amorphous InGaZnO4 (cooled at 3 K/ps), In atom (bonded to 5 O at 2.03 to 2.27 Å), defect-free, quenched sample 3; LAK on r²SCAN geometries (remark: such values missed their lab check, which had only other elements; a learned potential made the glass); ¹¹⁵In NQCC (C_Q): -316 MHz